Simulation summary

MgZnO$_{2}$(010) slab (Pmc2$_{1}$), 16.8 Å slab
functional: HSE06@PBE
electron affinity (EA): 3.19 eV

GaAlN$_{2}$, thin film exposing the (11-20) face, thickness ≈ 8 Å
functional: PBEsol
electron affinity (EA): 3.69 eV

wurtzite AlN (P63mc), (10-10) surface, 16.2 Å film
functional: LDA
electron affinity (EA): 3.18 eV
measured: AlN (P63mc): electron affinity = 1.9 eV

InGaAlAs3 (P3m1), (11-20) surface, 6.2 Å film
functional: PBEsol
electron affinity (EA): 4.70 eV

zinc-blende SnGe(110) slab, H-capped slab of thickness 8.8 Å
functional: PBEsol
electron affinity (EA): 3.86 eV

zinc-blende SiGe(110) slab, H-capped slab of thickness 5.9 Å
functional: PW91
electron affinity (EA): 3.25 eV

BeSiCS, two-dimensional crystal
functional: PBE
remark: doubtful
electron affinity (EA): 4.43 eV

wurtzite CdSe (P63mc), (10-10) surface, 11.4 Å film
functional: r2SCAN
electron affinity (EA): 4.46 eV
measured: CdSe (wurtzite, P63mc): electron affinity = 4.95 eV (300 K)

InGaSSe (R3m), two-dimensional crystal, thickness 1 layer
functional: LDA
remark: doubtful
electron affinity (EA): 4.80 eV

3C-SiC (F-43m), (110) surface, 7.8 Å film, hydrogen-capped
functional: RPBE
electron affinity (EA): 2.81 eV

o-hafnium oxide(100) slab (Pca2$_{1}$), 7.8 Å slab
functional: LDA
electron affinity (EA): 3.52 eV
measured: HfO2 (phase not stated): electron affinity = 2.7 eV

Cd$_{2}$SeTe(11-20) slab (P3m1), 6.7 Å slab
functional: HSE06@PBE
electron affinity (EA): 3.63 eV